Simulation summary

B diffusion along the Σ3 (112)[1-10] symmetric tilt grain boundary in bcc W; RPBE (remark: the same calculation in r2SCAN missed its lab check); segregation energy relative to the most stable site in bulk W (negative = favourable) -1.54 eV